Simulation summary

formula, space group, system, theory, remark, result
GaSc₂YN, P4/mmm, "point defect Oᵢ×, 30-atom cell, from the pure elements", LDA, doubtful: it includes the strain energy of another functional's geometry, formation energy -5.0 eV
NiWTi₂, Cmmm, -, HSE, "doubtful: the cells may be in different spin or electronic states, so their differences needn't come from the stated change", density of states within about 0.4 eV of the Fermi level 0.626 states/eV per atom; shear modulus (Hill average) 58.99 GPa; Young's modulus (Hill average) 159.7 GPa
RhRaF₆, R3̄m, "(112̄0) slab, 3.8 Å film", r²SCAN, doubtful: the reference from which the result counts may be unsound, surface energy 0.3 J/m²
TiCo2As2, P-3m1, -, GGA-PBEsol, -, volume 14 Å³ per atom
TaNiO₄, I4₁md, -, mBEEF, -, largest spin moment on one atom 0.978 μB
Pb₂AsI, R3m, "point defect As_{Pb}× (3-fold site), 28-atom cell, from the pure elements", GGA-PBEsol, -, formation energy 1.1 eV
AlZnPdBa, R3m, "(112̄0) slab, 4.4 Å film", r²SCAN, -, surface energy 0.9 J/m²
Zn₃TiSc₂, P4/mmm, "(110) slab, 13.7 Å film", SOGGA, doubtful: it includes the strain energy of another functional's geometry, surface energy 1.7 J/m²